crystal & symmetry & system & functional & remark & result \\
\hline
Zintl phase NaIn(001) slab & - & 3.7 Å thin film & DFT (PBE) & - & average nearest-neighbor distance 3.146 angstrom; film thickness (nucleus to nucleus) 2.629 angstrom; minimum interatomic distance 2.979 angstrom \\
In$_{2}$GaAlP$_{4}$(010) slab & Cm & 6.0 Å thin film & DFT (r2SCAN) & - & average nearest-neighbor distance 2.392 angstrom; film thickness (nucleus to nucleus) 4.543 angstrom; minimum interatomic distance 2.310 angstrom \\
PtNiSi2 & Pmn21 & (100) surface, 3.5 Å film & DFT (PBEsol) & - & average nearest-neighbor distance 2.238 angstrom; film thickness (nucleus to nucleus) 1.788 angstrom; minimum interatomic distance 2.193 angstrom \\
ScAlN$_{2}$(10$\bar{1}$0) slab & R$\bar{3}$m & 3.5 Å thin film & DFT-LDA & - & average nearest-neighbor distance 1.935 angstrom; film thickness (nucleus to nucleus) 2.279 angstrom; minimum interatomic distance 1.864 angstrom \\
Ga$_{6}$Se$_{5}$S & - & nanosheet & DFT (PBEsol) & doubtful & average nearest-neighbor distance 2.425 angstrom \\
rocksalt TiN(110) slab & - & 6.0 Å thin film & DFT (PBE) & - & average nearest-neighbor distance 2.011 angstrom; film thickness (nucleus to nucleus) 4.440 angstrom; minimum interatomic distance 1.976 angstrom \\
KCu$_{3}$S$_{2}$(100) slab & C2/m & 6.6 Å thin film & DFT (PBEsol) & - & average nearest-neighbor distance 2.343 angstrom; film thickness (nucleus to nucleus) 5.547 angstrom; minimum interatomic distance 2.202 angstrom \\
BaSnGe$_{2}$(001) slab & Cmcm & 7.8 Å thin film & DFT-LDA & - & average nearest-neighbor distance 2.837 angstrom; film thickness (nucleus to nucleus) 6.384 angstrom; minimum interatomic distance 2.645 angstrom \\
Cd$_{5}$Se$_{3}$Te$_{2}$(100) slab & Imm2 & 9.0 Å thin film & DFT (PBE) & - & average nearest-neighbor distance 2.667 angstrom; film thickness (nucleus to nucleus) 7.508 angstrom; minimum interatomic distance 2.617 angstrom \\
chalcopyrite AgInS$_{2}$(110) slab & I$\bar{4}$2d & 4.1 Å thin film & DFT (PBEsol) & - & average nearest-neighbor distance 2.411 angstrom; film thickness (nucleus to nucleus) 2.979 angstrom; minimum interatomic distance 2.398 angstrom \\
GeBiSbTe4 & R3m & sheet, 1 layer & rev-vdW-DF2 & - & average nearest-neighbor distance 3.000 angstrom; vertical height h between the lowest and highest atoms 11.24 angstrom; lattice parameter a 4.271 angstrom \\
2H-Ag(0001) slab & - & 14.5 Å thin film & DFT (PBE) & - & average nearest-neighbor distance 2.924 angstrom; film thickness (nucleus to nucleus) 11.91 angstrom; minimum interatomic distance 2.923 angstrom \\